LDA run on Cs2I2S5O (space group Cm) (remark: doubtful: it includes the strain energy of another functional's geometry) finished: ΔH_mix relative to CsIO3 (R3m) and CsIS3 (R3m) = 37.31 meV per atom
LDA run on CsISO2 (space group Cm) (remark: doubtful: it includes the strain energy of another functional's geometry) finished: ΔH_mix relative to CsIO3 (R3m) and CsIS3 (R3m) = 92.27 meV per atom
LDA run on CsIS2O (space group Cm) (remark: doubtful: it includes the strain energy of another functional's geometry) finished: ΔH_mix relative to CsIO3 (R3m) and CsIS3 (R3m) = 68.22 meV per atom